Calculated properties

Calculations on Sn₆Se₅ [C2/m] with PET-OMAD-S (machine-learned potential) yield a Debye temperature from elastic constants of 158.8 K.
With r2SCAN meta-GGA, we obtain for Nb₂VW₉ [Immm] a Debye temperature from elastic constants of 365.5 K.
With r2SCAN meta-GGA, we obtain for TaIr2RuSi2 [I4mm] a Debye temperature from elastic constants of 421.6 K.
With SevenNet-0 (machine-learned potential), we obtain for Ca₄MnCoTa₂O₁₂ [P1̄] a Debye temperature from elastic constants of 423.1 K.
With MACE-MPA-0 (machine-learned potential), we obtain for Cu2RhTi2Al [I4/mmm] a Debye temperature from elastic constants of 365.6 K.
With PET-MAD-S 1.6+D3(BJ) (machine-learned potential), we obtain for ZnCdSiF₈ [Cm] a Debye temperature from elastic constants of 348.6 K.
With EAM (force field), we obtain for Mg₂Pd₅Ag₅ [C2/m] (remark: doubtful: it relaxed to a cell whose proportions differ from the given one's by over 8%) a Debye temperature from elastic constants of 227.8 K.
Calculations on Cu₄Au₄In [Cm] with PET-MAD-S 1.6 (machine-learned potential) yield a Debye temperature from elastic constants of 186.0 K.
Calculations on SrEuCa₁₂ [R3̄] with MACE-MPA-0 (machine-learned potential) yield a Debye temperature from elastic constants of 186.3 K.
Calculations on MgVO3 [Cmcm] with r2SCAN meta-GGA yield a Debye temperature from elastic constants of 489.4 K.
With DFT (PBEsol), we obtain for Pd₃Mg [Fmmm] a Debye temperature from elastic constants of 317.2 K.
Calculations on TlInAl2Po4 [I422] with vdW-DF-cx yield a Debye temperature from elastic constants of 149.2 K.